the reaction SiBr3CH3* → SiBr3* + CH3* on Si-terminated tetragonal WSi2(112)
functional: rev-vdW-DF2
remark: not checked against measurements
reaction energy (each species adsorbed separately): -1.28 eV

an extra Zn atom in hydrogenated amorphous silicon carbonitride (SiCN:H) with 21% H, charge +1, Fermi level at mid-gap, mean over cells' lowest sites
functional: PBEsol on r2SCAN geometries
remark: not checked against measurements; the glass is a bond-switching model; the guest binds to a flaw of the glass in some cells; charge or spin leaves the guest in some cells
solution energy (against bulk Zn): 0.97 eV
solution energy (against a free Zn atom): -0.61 eV

gas-phase dissociative ionization e⁻ + TiCp2Me2 → TiCp2Me⁺ + CH3 + 2 e⁻
functional: ωB97M-V//ωB97X-D3(BJ)
remark: not checked against measurements
thermochemical threshold energy at 0 K: 8.02 eV

Al-doped monoclinic ZrO₂ (P21/c) with Al on 12.5% of cation sites and charge-compensating vacancies on 3.12% of O sites, stress-free, one quasi-random Zr28Al4O62 cell
functional: HSE06 on r2SCAN+rVV10 geometries
remark: not checked against measurements
computed band gap (counting any defect levels): 5.3 eV

gaseous SnH2(NH3)⁺, doublet, cation of: amminedihydridotin
functional: ωB97X-D3(BJ)
Hirshfeld charge on the Sn atom: 0.62 e
Hirshfeld charge on each lone H on the central Sn: -0.03 e
Hirshfeld charge on the ammine ligand: 0.43 e
Hirshfeld spin population on the Sn atom: 0.77
Hirshfeld spin population on each lone H on the central Sn: 0.09
Hirshfeld spin population on the ammine ligand: 0.04

a-InGaZnO (In:Ga:Zn = 1:2:1), O atom (bonded to 1 In, 1 Ga and 2 Zn; 3.95 Å from the defect) at an O vacancy holding one H (charge -1; as H on metal; the missing O was bonded to 1 In, 1 Ga and 1 Zn; nearest metals Ga at 1.7 Å, In at 2.1 Å, Zn at 2.5 Å, Ga at 2.9 Å and Ga at 3.1 Å)
functional: DFT-r2SCAN
remark: such values missed their lab check; a learned potential made the glass; it may ionize in a larger cell; metals trap two of the electrons, and in HSE06 such forms are almost never as stable as charge +1
quadrupole coupling C_Q of ¹⁷O: -1.94 MHz
field-gradient asymmetry η: 0.58

extra N atom at an interstitial site in an Mo(110)/a-Al₂O₃/Mo(110) sandwich, 1.3 Å from the electrode's outer plane at interface 1, 8.9×10¹³ per cm²
functional: LAK
remark: one site in one model; not checked against measurements
formation energy at the electrode's Fermi level (against N2 molecules): -1.45 eV

ZrF₄ bulk phase (C2/c), etch reaction ZrF4(s) + 4 CF3COOH(g) → Zr(CF3COO)4(g) + 4 HF(g)
functional: ωB97M-V//r2SCAN+rVV10
remark: only r2SCAN+rVV10 has a lab check's verdict
overall reaction energy per atom removed: 3.34 eV

Cu (Fm-3m), step along [001] on the (110) surface, unreconstructed, one layer high, from the vicinal (210) surface with terraces 3.8 Å wide, for the Cu atom with 9 neighbours within 3.03 Å
functional: DFT-PBEsol
outward displacement from the bulk site (normal to the vicinal surface): -0.01 Å
mean change in its bond lengths from the bulk: -0.8 %
centre of its occupied d states (relative to the Fermi level): -2.57 eV

solid Zn2(C6H12NS2)4 (C6H12NS2 has SMILES CCN(C(=S)[S-])C(C)C), molecular crystal, space group P21/c, 2 formula units per primitive cell
functional: r2SCAN+rVV10//rev-vdW-DF2
remark: the same calculation in rev-vdW-DF2 missed its lab check on differences between like compounds; melting and decomposition are ignored
log10 of the vapor pressure in Pa (25 °C): -10.1
log10 of the vapor pressure in Pa (175 °C): -0.5
log10 of the vapor pressure in Pa (225 °C): 1.4
log10 of the vapor pressure in Pa (275 °C): 3.0
sublimation temperature at a vapor pressure of 1 Torr: 520 K

gas-phase dissociative ionization e⁻ + WCl5(SMe2) → WCl4(SMe2) + Cl⁺ + 2 e⁻
functional: PBE0-D3(BJ)//ωB97X-D3(BJ)
remark: not checked against measurements
thermochemical threshold energy at 0 K: 15.63 eV

amorphous In-Ga-Zn oxide (In:Ga:Zn = 2:1:1), O atom (bonded to 2 In, 1 Ga and 1 Zn; 2.76 Å from the defect) at interstitial H (charge -1; as a hydroxyl; nearest metals In at 2.5 Å, Zn at 2.5 Å, In at 2.6 Å, In at 2.6 Å and Zn at 2.7 Å)
functional: LAK on r2SCAN geometries
remark: such values missed their lab check; a learned potential made the glass; metals trap two of the electrons, and in HSE06 such forms are almost never as stable as charge +1
quadrupole coupling C_Q of ¹⁷O: 3.97 MHz

CoAl (Pm-3m, No. 221), freestanding (100) thin film (t = 1.84 nm), 13 atomic layers, both faces Al-terminated
functional: r2SCAN on rescaled PBEsol geometries
remark: not checked against measurements
excess energy over the bulk crystal (0 K, surplus atoms referred to Al metal): 0.100 eV/atom
excess energy per nominal surface area (0 K, surplus atoms referred to Al metal): 1.30 J/m²

aqueous cleavage of the Si-O bond of Si(OH)3-OCH3 (a cluster model of deposited SiO2) by water, 3 further explicit waters, in pure water, an alternative to the lowest path found, associative path
functional: PBE0-D3(BJ)/SMD//B3LYP-D4
remark: this method missed its lab check
Gibbs energy barrier at 25 °C (largest rise from the reactants or any minimum reached first): 86.3 kJ/mol

Si–Si bond breaking by HF attack on SiH₂(OH)-SiF₃ in water (cluster model for Si), 3 further explicit waters, etchant at 1 mol/L, associative path
functional: LC-ωPBE-D3(BJ)/SMD//B3LYP-D4
remark: this method missed its lab check
Gibbs energy of the product complex relative to the separated reactants (25 °C): -91.2 kJ/mol

a-InGaZnO (In:Ga:Zn = 1:3:2), Ga atom (bonded to 4 O at 1.83 to 1.92 Å), defect-free, quenched sample 4
functional: r2SCAN with semicore states
remark: such values missed their lab check; a learned potential made the glass
quadrupole coupling C_Q of ⁷¹Ga: 23.6 MHz

W(100) with one W atom 3.1 Å below the surface replaced by In
functional: rev-vdW-DF2
remark: this method missed its lab check on pure metals
substitution energy (In taken from gaseous InH3 minus 3/2 H2, W returned to solid W): -0.20 eV
segregation energy (from the like site 4.6 Å deep, negative if this site is favored): -0.35 eV

β-Si₃N₄ (P6₃/m, No. 176), La_Si defect
functional: DFT-HSE06
remark: not checked against measurements
zero phonon line (electron capture at charge 0): 3.94 eV
relaxation energy (electron capture at charge 0): 0.94 eV
mean phonon energy (electron capture at charge 0): 99 meV
lower bound on the Huang Rhys factor (electron capture at charge 0): 9.5
classical barrier to nonradiative capture (electron capture at charge 0): 2.40 eV
emission peak if radiative (electron capture at charge 0): 3.00 eV

gas-phase reaction [InCl2(OH)]2 → 2 InCl2(OH)
functional: a collision-limit estimate on ωB97M-V//PBE0-D3(BJ)
remark: not checked against measurements
log10 of an upper bound on the high-pressure rate constant in s⁻¹ (200 °C): -4.4
log10 of an upper bound on the high-pressure rate constant in s⁻¹ (300 °C): -0.1
log10 of an upper bound on the high-pressure rate constant in s⁻¹ (400 °C): 3.0

InP3 (R-3m), r2SCAN structure
functional: r2SCAN + SOC + Boltzmann transport with a constant mean free path
remark: not checked against measurements
transverse orbital magnetoresistance Δρ/ρ (averaged over three axes, with field times mean free path at 100 T nm): 2.4 %
transverse orbital magnetoresistance Δρ/ρ (averaged over three axes, with field times mean free path at 1000 T nm): 83 %
longitudinal orbital magnetoresistance Δρ/ρ (averaged over three axes, with field times mean free path at 100 T nm): 0.82 %
longitudinal orbital magnetoresistance Δρ/ρ (averaged over three axes, with field times mean free path at 1000 T nm): 12 %

bare amorphous InGaZnO4, C atom (bonded to 2 H and C, and to Ga of the surface) of intact adsorbed C2H4, coverage 0.86 per nm²
functional: PBEsol ΔSCF on r2SCAN+rVV10 geometries
remark: not checked against measurements; one small patch, and a learned potential made the glass; a bond of the surface opens
core-level C 1s binding-energy shift (relative to C bonded to 2 H and C in gaseous C2H4): -1.34 eV

w-AlN, Alᵢ defect, charge +1, atom: Al with 3 N at 1.82 to 1.91 Å and 6 Al at 2.36 to 2.49 Å, part of the defect
functional: DFT-r2SCAN
Bader charge of Al (ground state): 0.97 e
change in the Bader charge of Al (from the perfect crystal): -1.43 e

diamond cubic Si, Cdᵢ defect, net spin 1 μB at charge +1 and 0 μB at charge 0, in a metastable form at charge 0
functional: DD-r2SCAN
remark: one charge is never the lowest (negative U); such barriers missed their lab check, and real ones can be far lower
Marcus capture barrier (electron capture at charge +1): 2.41 eV

gas-phase dissociative ionization e⁻ + Si(NH2)(NMe2) → Si(NMe2)⁺ + NH2 + 2 e⁻
functional: r2SCAN-D4//ωB97X-D3(BJ)
remark: not checked against measurements
thermochemical threshold energy at 0 K: 10.56 eV

gas-phase dissociative electron attachment e⁻ + MoMeCl4 → MoMeCl3⁻ + Cl
functional: PBE0-D3(BJ)//ωB97X-D3(BJ)
remark: not checked against measurements
thermochemical threshold energy at 0 K: -0.13 eV

Al(N(CH3)2)3 adsorbed on Al-terminated θ-CuAl2(001)
functional: RPBE//rev-vdW-DF2
remark: the same calculation in rev-vdW-DF2 missed its lab check on binding energies
harmonic free energy of adsorption at 10 Pa (200 °C): 0.45 eV
harmonic free energy of adsorption at 10 Pa (300 °C): 0.76 eV
harmonic free energy of adsorption at 10 Pa (400 °C): 1.06 eV

Ir(111), with a quarter layer of O in fcc hollows (2×2), reaction Ru(EtCp)2 → C14H17Ru* + H* (dissociative adsorption), 1.02 nm² cell
functional: transition-state theory on r2SCAN+rVV10
remark: this method missed its lab check on barriers; a higher saddle may lie on the way
log10 of the rate constant of crossing the barrier in s⁻¹ (from the adsorbed state, 100 °C): 0.3
log10 of the rate constant of crossing the barrier in s⁻¹ (from the adsorbed state, 200 °C): 2.8
log10 of the rate constant of crossing the barrier in s⁻¹ (from the adsorbed state, 300 °C): 4.5
log10 of the rate constant of crossing the barrier in s⁻¹ (from the adsorbed state, 400 °C): 5.7

elementary step *SiH₃OC(CH₃)(CHC(CH₃)(O)) → *SiH₂OC(CH₃)(CHC(CH₃)(O)) + *H on the Si termination of RhSi(011) (structure type MnP, cell axes b < a < c)
functional: rev-vdW-DF2
remark: not checked against measurements; a lower, chelated state may have been missed
reaction energy (each species adsorbed separately): -1.58 eV

the aqueous reaction H3PO4 + SiF(OH)3 → HF + Si(OH)3(OP(O)(OH)2), undissociated molecules at 1 mol/L in pure water, no explicit solvent
functional: LC-ωPBE-D3(BJ)/SMD//B3LYP-D4
remark: checked against only a few measurements; the continuum hydrates HF too weakly
Gibbs energy of reaction at 25 °C: 38.6 kJ/mol

free-standing pentagonal PdSe₂ ML with Co on one Pd site
functional: dielectric-dependent range-separated hybrid r2SCAN
most stable charge with Fermi level in mid gap: 0.00 e
highest stable charge: 1 e
lowest stable charge: -1 e

Ga-substituted Si₃Ge (P-4m2, 1.04% of Si atoms replaced, dopant density 3.8×10²⁰ cm⁻³), ordered alloy, periodic array of neutral dopants, site beside 2 Si and 2 Ge, at the undoped r2SCAN lattice, site symmetry mm2, no spin-orbit coupling
functional: LAK on r2SCAN geometries
remark: not checked against measurements; another form is close in energy, and other methods may prefer it
Fermi level below the valence band edge: 0.172 eV
Fermi level below the conduction band edge: 1.043 eV

SiMe3(NMe2) adsorbed on hydroxylated wurtzite ZnO(10-10), with 3.0 terminal OH, 3.0 bridging OH and 3.0 H2O per nm², coverage 0.75 per nm², intact
functional: RPBE-D3//r2SCAN+rVV10
remark: not checked against measurements
adsorption energy (negative if bound): -0.74 eV